Simulation summary

| Compound | Space group | System | Method | Voronoi atomic spin population ρ [electrons] |
|---|---|---|---|---|
| 3C-SiC | F-43m, No. 216 | Cu_{Si}, 3C polytype, charge -2, spin 1/2, about C1 symmetry, nucleus: C with 3 Si at 1.80 to 1.83 Å and 1 Cu at 2.03 Å, 2.03 Å from the atom with the most spin | r2SCAN on HSE06 geometries | 0.095 |
| monoclinic HfO2 | - | O_{i}–Nb_{Hf} complex, charge -2, spin 1/2, about C1 symmetry, nucleus: Nb with 8 O at 2.03 to 2.37 Å, part of the defect and with the most spin | r2SCAN on HSE06 geometries | 0.764 |